Within ωB97M-V/C-PCM//B3LYP-D4, the aqueous cleavage of the Sn-O bond of Sn(CH3)(OH)2-OSn(OH)2CH3 (a cluster model of a tin-oxo resist) by two HF (3 additional explicit water molecules, 1 M preassociated etchant, incoming ligand binds to the metal first) (remark: this method missed its lab check; in ωB97M-V/SMD it lies below a neighboring minimum, so is no barrier from that side; includes the metal's uptake of water; the metal may hold too few waters; forms with a further bridge, which can be much lower, were left out) is found to have a Gibbs free energy of TS2 (2 H transfers) relative to the separated reactants at 25 °C of -18.7 kJ/mol.
Within r²SCAN-D4/SMD//B3LYP-D4, the aqueous reaction Si(NHSiH3)2(NH2)-NHSiH3 + HF + H3O⁺ (Si–N cleavage, silicon nitride cluster model) (associative mechanism, 3 additional explicit waters, preformed etchant complex at 1 mol/L) (remark: this method missed its lab check; in ωB97M-V/SMD it lies below a neighboring minimum, so is no barrier from that side) is found to have a Gibbs free energy of the second transition state (H transfer) relative to the separated reactants at 25 °C of -60.8 kJ/mol.
Within ωB97M-V/SMD//B3LYP-D4, NH3-assisted hydrolysis of the Si–N bond in the silicon nitride cluster model Si(NH2)2F-NHSiH3 in aqueous solution (3 added explicit waters, c(etchant) = 1 mol/L, along the associative path) (remark: this method missed its lab check; in ωB97M-V/SMD it lies below a neighboring minimum, so is no barrier from that side) is found to have a Gibbs free energy of the second transition state (H transfer) relative to the separated reactants at 25 °C of 23.0 kJ/mol and a ΔG‡ for H transfer via TS3 measured from the separated reactants at 25 °C of -5.0 kJ/mol.
Within ωB97M-V/C-PCM//B3LYP-D4, Si(OH)F2-H oxidation at the Si-H bond (oxidant: AcOOH, solvent: water) (3 more waters included explicitly, 1 mol dm⁻³ etchant, oxidation proceeds stepwise) (remark: this method missed its lab check; in ωB97M-V/SMD it lies below a neighboring minimum, so is no barrier from that side) is found to have a Gibbs free energy of the second transition state (H transfer) relative to the separated reactants at 25 °C of 44.2 kJ/mol.
Within ωB97M-V/C-PCM//B3LYP-D4, the aqueous cleavage of the Zn-O bond of Zn(OH)(H2O)2-OSn(OH)3 (a cluster model of an oxide of In, Ga, Zn or Sn, such as IGZO or ITO) by oxalic acid (3 additional explicit water molecules, 1 M etchant, pathway in which the metal first binds the incoming group) (remark: this method missed its lab check; the vibrations don't confirm a saddle; includes the metal's uptake of water; the metal may hold too few waters; forms with a further bridge, which can be much lower, were left out) is found to have a ΔG_TS2 relative to the free reactants (Zn-O bond forming, T = 25 °C) of -91.6 kJ/mol.
aqueous-phase scission of the silicon–oxygen bond in Si(OSiH3)F2-OSiH3 (a molecular model for SiO2) by HF (2 added explicit waters, c(etchant) = 1 mol/L, along the associative path) was studied in DLPNO-CCSD(T)/CBS//B3LYP-D4 plus ωB97M-V/SMD solvation (remark: this method missed its lab check; in ωB97M-V/SMD it lies below a neighboring minimum, so is no barrier from that side), where its Gibbs free energy of the second transition state (H transfer) relative to the separated reactants at 25 °C equals 43.9 kJ/mol and its Gibbs energy ΔG of the Si–O bond-breaking transition state TS3 at 25 °C referenced to infinitely separated reactants equals 46.3 kJ/mol.
Within LC-ωPBE-D3(BJ)/SMD//B3LYP-D4, the aqueous reaction Si(OH)F2-NHSiH3 + HF + H3O⁺ (Si–N cleavage, silicon nitride cluster model) (associative mechanism, 3 additional explicit waters, preformed etchant complex at 1 mol/L) (remark: this method missed its lab check; in ωB97M-V/SMD it lies below a neighboring minimum, so is no barrier from that side) is found to have a Gibbs free energy of TS2 (2 H transfers) relative to the separated reactants at 25 °C of 19.2 kJ/mol.
Within r²SCAN-D4/SMD//B3LYP-D4, hydrolytic cleavage of the silicon–oxygen bond of the SiO2 model compound Si(OH)2F-OSi(OH)3 by H2O in an aqueous medium (microsolvated by 3 additional waters, in pure water, associative channel) (remark: this method missed its lab check; in ωB97M-V/SMD it lies below a neighboring minimum, so is no barrier from that side) is found to have a Gibbs free energy of the second transition state (H transfer) relative to the separated reactants at 25 °C of 30.7 kJ/mol and a ΔG‡ for H transfer via TS3 measured from the separated reactants at 25 °C of 36.2 kJ/mol.
Within LC-ωPBE-D3(BJ)/SMD//B3LYP-D4, the aqueous cleavage of the Sn-O bond of Sn(OH)3-OGa(OH)2(H2O) (a cluster model of an oxide of In, Ga, Zn or Sn, such as IGZO or ITO) by HF with H3O⁺ (3 additional explicit water molecules, 1 M preassociated etchant, incoming ligand binds to the metal first) (remark: this method missed its lab check; in ωB97M-V/SMD it lies below a neighboring minimum, so is no barrier from that side; includes the metal's uptake of water; the metal may hold too few waters; forms with a further bridge, which can be much lower, were left out) is found to have a Gibbs free energy of TS2 (2 H transfers) relative to the separated reactants at 25 °C of -64.3 kJ/mol.
Within LC-ωPBE-D3(BJ)/SMD//B3LYP-D4, the aqueous cleavage of the Si-C bond of Si(OSiH3)2(OH)-CH3 (a cluster model of a low-k organosilicate) by acid hydrolysis with H3O⁺ (3 further explicit waters, etchant at 1 mol/L, dissociative path) (remark: this method missed its lab check; in ωB97M-V/SMD it lies below a neighboring minimum, so is no barrier from that side; probably too high, as the hydronium must stay beside the bond) is found to have a Gibbs energy of the second transition state relative to the separated reactants (Si-C forms and H transfer, 25 °C) of 190.2 kJ/mol.
the aqueous cleavage of the Si-N bond of Si(OH)3-N(SiH3)2 (a cluster model of silicon nitride) by HO2⁻ (keeping its O-O bond) (3 added explicit waters, c(etchant) = 1 mol/L, along the associative path) was studied in ωB97M-V/SMD//B3LYP-D4 (remark: this method missed its lab check; in ωB97M-V/SMD it lies below a neighboring minimum, so is no barrier from that side), where its Gibbs free energy of the second transition state (H transfer) relative to the separated reactants at 25 °C equals 47.7 kJ/mol and its Gibbs energy ΔG of the Si–N bond-breaking transition state TS3 at 25 °C referenced to infinitely separated reactants equals 47.7 kJ/mol.
Within LC-ωPBE-D3(BJ)/SMD//B3LYP-D4, the aqueous cleavage of the Si-N bond of Si(SiH3)(NH2)2-NHSiH3 (a cluster model of silicon-rich nitride) by F⁻ (3 further explicit waters, etchant at 1 mol/L, associative path) (remark: this method missed its lab check; in ωB97M-V/SMD it lies below a neighboring minimum, so is no barrier from that side) is found to have a Gibbs free energy of the second transition state (H transfer) relative to the separated reactants at 25 °C of 67.5 kJ/mol.
the Si(OH)3-OGe(OH)3 + H3O⁺ acid hydrolysis reaction (aqueous, Si-O cleavage, SiGe oxide cluster model) (3 added explicit waters, c(etchant) = 1 mol/L, along the associative path) was studied in ωB97M-V/SMD//B3LYP-D4 (remark: this method missed its lab check; in ωB97M-V/SMD it lies below a neighboring minimum, so is no barrier from that side; probably too high, as the hydronium must stay beside the bond), where its Gibbs free energy of the second transition state (H transfer) relative to the separated reactants at 25 °C equals 73.6 kJ/mol and its Gibbs energy ΔG of the Si–O bond-breaking transition state TS3 at 25 °C referenced to infinitely separated reactants equals 81.0 kJ/mol.
the aqueous cleavage of the Si-O bond of Si(OH)F2-OSiH3 (a cluster model of SiO2) by HF with H3PO4 (3 further explicit waters, etchant at 1 mol/L, its parts already together, associative path) was studied in r²SCAN-D4/SMD//B3LYP-D4 (remark: this method missed its lab check; in ωB97M-V/SMD it lies below a neighboring minimum, so is no barrier from that side), where its Gibbs free energy of the second transition state (H transfer) relative to the separated reactants at 25 °C equals 29.5 kJ/mol and its Gibbs energy ΔG of the Si–O bond-breaking transition state TS3 at 25 °C referenced to infinitely separated reactants equals 32.2 kJ/mol.
aqueous-phase scission of the silicon–germanium bond in Si(GeH3)3-GeH3 (a molecular model for SiGe) by HF (3 added explicit waters, c(etchant) = 1 mol/L, along the associative path) was studied in ωB97M-V/SMD//B3LYP-D4 (remark: this method missed its lab check; no saddle was found, so a constrained structure stands in for it), where its relative free energy of TS2 at 25 °C (Si-Ge cleavage, separated reactants taken as zero) equals 123.2 kJ/mol.
the cleavage by aqueous HCl of the Zr–N bond in a Zr(OH)3-NHZr(OH)3 cluster modeling the oxidized surface of zirconium nitride (3 additional explicit water molecules, 1 M preassociated etchant, incoming ligand binds to the metal first) was studied in r²SCAN-D4/SMD//B3LYP-D4 (remark: this method missed its lab check; no saddle was found, so a constrained structure stands in for it; includes the metal's uptake of water; the metal may hold too few waters; forms with a further bridge, which can be much lower, were left out), where its relative free energy of TS2 at 25 °C (Zr-N cleavage, separated reactants taken as zero) equals -111.0 kJ/mol.
Within ωB97M-V/C-PCM//B3LYP-D4, the aqueous cleavage of the Si-Ge bond of SiH2(GeH3)-GeH3 (a cluster model of SiGe) by HF2⁻ with NH4⁺ (3 further explicit waters, etchant at 1 mol/L, its parts already together, associative path) (remark: this method missed its lab check; no saddle was found, so a constrained structure stands in for it; in ωB97M-V/SMD it lies below a neighboring minimum, so is no barrier from that side) is found to have a relative free energy of TS2 at 25 °C (Si-Ge cleavage, separated reactants taken as zero) of 89.2 kJ/mol.
Within DLPNO-CCSD(T)/CBS//B3LYP-D4 plus ωB97M-V/SMD solvation, the aqueous Ge(SiH3)(OH)2-SiH3 + HF2⁻ reaction (Ge–Si cleavage, SiGe cluster model) (1 further explicit water, etchant at 1 mol/L, associative path) (remark: this method missed its lab check; no saddle was found, so a constrained structure stands in for it; with so few waters the separated reactants lie too high, so the etchant seems too reactive) is found to have a relative free energy of TS2 at 25 °C (Ge-Si cleavage, separated reactants taken as zero) of 139.7 kJ/mol.
Within ωB97M-V/SMD//B3LYP-D4, hydrolytic scission by liquid water of the phosphorus–oxygen bond in PO(OH)2-OSi(OH)3 (a cluster representing phosphorus-doped silica glass) (microsolvated by 3 additional waters, in pure water, associative channel) (remark: this method missed its lab check; in ωB97M-V/SMD it lies below a neighboring minimum, so is no barrier from that side) is found to have a Gibbs free energy of the second transition state (H transfer) relative to the separated reactants at 25 °C of 93.9 kJ/mol.
Within r²SCAN-D4/SMD//B3LYP-D4, the aqueous etch step in which H2O, aided by the H2PO4⁻ ion, breaks the Si-O bond of the SiO2 model cluster Si(OH)2F-OSiH3 (3 added explicit waters, c(etchant) = 1 mol/L, along the associative path) (remark: this method missed its lab check; in ωB97M-V/SMD it lies below a neighboring minimum, so is no barrier from that side) is found to have a Gibbs free energy of the second transition state (H transfer) relative to the separated reactants at 25 °C of 19.7 kJ/mol.
Within ωB97M-V/C-PCM//B3LYP-D4, the aqueous cleavage of the Si-N bond of Si(SiH3)(NH2)2-NHSiH3 (a cluster model of silicon-rich nitride) by acid hydrolysis with H3O⁺ (3 added explicit waters, c(etchant) = 1 mol/L, along the associative path) (remark: this method missed its lab check; in ωB97M-V/SMD it lies below a neighboring minimum, so is no barrier from that side) is found to have a Gibbs free energy of the second transition state (H transfer) relative to the separated reactants at 25 °C of -5.5 kJ/mol and a ΔG‡ for H transfer via TS3 measured from the separated reactants at 25 °C of 4.1 kJ/mol.
the aqueous cleavage of the Si-O bond of Si(OH)2-O in the ring Si(OH)2O(Si(OH)2O)3 (a cluster model of SiO2) by HF with H3O⁺ (associative mechanism, 3 additional explicit waters, preformed etchant complex at 1 mol/L) was studied in PBE0-D3(BJ)/SMD//B3LYP-D4 (remark: this method missed its lab check; in ωB97M-V/SMD it lies below a neighboring minimum, so is no barrier from that side), where its Gibbs free energy of the second transition state (H transfer) relative to the separated reactants at 25 °C equals 27.3 kJ/mol and its G(TS4) − G(separated reactants) for Si-O cleavage at 25 °C equals 35.6 kJ/mol.
Within PBE0-D3(BJ)/SMD//B3LYP-D4, Ga–O bond scission in Ga(OH)2(H2O)–OSn(OH)3 (cluster model of In-, Ga-, Zn- or Sn-based oxides like IGZO or ITO) by HCl in water (3 additional explicit water molecules, 1 M preassociated etchant, incoming ligand binds to the metal first) (remark: this method missed its lab check; the vibrations don't confirm a saddle; includes the metal's uptake of water; the metal may hold too few waters; forms with a further bridge, which can be much lower, were left out) is found to have a relative free energy of TS2 at 25 °C (Ga-O cleavage, separated reactants taken as zero) of -69.8 kJ/mol.
OH⁻-induced Si–N bond scission at the Si(OH)2-NH unit of the silicon nitride model ring Si(OH)2NH(SiH2NH) in water (3 added explicit waters, c(etchant) = 1 mol/L, along the associative path) was studied in DLPNO-CCSD(T)/CBS//B3LYP-D4 plus ωB97M-V/SMD solvation (remark: this method missed its lab check; in ωB97M-V/SMD it lies below a neighboring minimum, so is no barrier from that side), where its ΔG(TS2, Si–N cleavage + 2 H transfers) vs. separated reactants at 25 °C equals -3.9 kJ/mol.
hydrolytic cleavage of the germanium–oxygen bond of the GeO2 model compound Ge(OH)2F-OGe(OH)3 by H2O in an aqueous medium (microsolvated by 3 additional waters, in pure water, associative channel) was studied in ωB97M-V/SMD//B3LYP-D4 (remark: this method missed its lab check; in ωB97M-V/SMD it lies below a neighboring minimum, so is no barrier from that side), where its Gibbs free energy of the second transition state (H transfer) relative to the separated reactants at 25 °C equals -0.7 kJ/mol.
the Si(NHSiH3)2F-NHSiH3 + HF reaction in water (Si–N bond breaking, silicon nitride cluster model) (3 added explicit waters, c(etchant) = 1 mol/L, along the associative path) was studied in ωB97M-V/SMD//B3LYP-D4 (remark: this method missed its lab check; in ωB97M-V/SMD it lies below a neighboring minimum, so is no barrier from that side), where its Gibbs free energy of the second transition state (H transfer) relative to the separated reactants at 25 °C equals 28.0 kJ/mol.
the aqueous cleavage of the Si-O bond of Si(OH)-O at a corner of the cage Si4O6, whose other corners bear H (a cluster model of SiO2) by HF (3 added explicit waters, c(etchant) = 1 mol/L, along the associative path) was studied in LC-ωPBE-D3(BJ)/SMD//B3LYP-D4 (remark: this method missed its lab check; in ωB97M-V/SMD it lies below a neighboring minimum, so is no barrier from that side), where its ΔG_TS2 (Si-O breaking + H transfer, T = 25 °C, relative to the free reactants) equals 25.0 kJ/mol.
the aqueous oxidation of the Si-C bond of Si(OH)3-CH3 (a cluster model of a low-k organosilicate) by H2O2 (3 further explicit waters, etchant at 1 mol/L, multistep oxidation) was studied in ωB97M-V/SMD//B3LYP-D4 (remark: this method missed its lab check; probably too high, as this functional overestimates saddles with a long O-O bond), where its Gibbs energy of the second transition state relative to the separated reactants (C-O forms, Si-C breaks and O-O breaks, 25 °C) equals 174.4 kJ/mol.
the aqueous cleavage of the Ga-As bond of Ga(OH)2(H2O)-AsH2 (a cluster model of GaAs) by water (helped by NH3) (3 further explicit waters, etchant at 1 mol/L, hydrolysis) was studied in LC-ωPBE-D3(BJ)/SMD//B3LYP-D4 (remark: this method missed its lab check; in ωB97M-V/SMD it lies below a neighboring minimum, so is no barrier from that side; includes the metal's uptake of water; the metal may hold too few waters), where its relative free energy of TS2 at 25 °C (Ga-As cleavage, separated reactants taken as zero) equals 29.6 kJ/mol.
Within LC-ωPBE-D3(BJ)/SMD//B3LYP-D4, the aqueous cleavage of the Si-Si bond of Si(BH3⁻)(SiH3)(OH)-SiH3 (a cluster model of silicon with boron) by OH⁻ (3 added explicit waters, c(etchant) = 1 mol/L, along the associative path) (remark: this method missed its lab check; in ωB97M-V/SMD it lies below a neighboring minimum, so is no barrier from that side; continuum solvation is poor at so high a charge) is found to have a G_rel of the second TS (Si–Si bond rupture, 25 °C, zero at the isolated reactants) of 82.1 kJ/mol.
Within LC-ωPBE-D3(BJ)/SMD//B3LYP-D4, the cleavage of the Ge-O bond in the Ge model cluster GeH2(GeH3)-OH by aqueous H3PO4 (3 added explicit waters, c(etchant) = 1 mol/L, along the associative path) (remark: this method missed its lab check; no saddle was found, so a constrained structure stands in for it) is found to have a relative free energy of TS2 at 25 °C (Ge-O cleavage, separated reactants taken as zero) of 16.6 kJ/mol.
the aqueous cleavage of the Si-O bond of SiF2-O in the ring SiF2O(SiH2O) (a cluster model of strained SiO2) by acid hydrolysis with H3O⁺ (3 added explicit waters, c(etchant) = 1 mol/L, along the associative path) was studied in DLPNO-CCSD(T)/CBS//B3LYP-D4 plus ωB97M-V/SMD solvation (remark: this method missed its lab check; in ωB97M-V/SMD it lies below a neighboring minimum, so is no barrier from that side; probably too high, as the hydronium must stay beside the bond), where its ΔG(TS2, Si–O cleavage + 2 H transfers) vs. separated reactants at 25 °C equals 4.6 kJ/mol.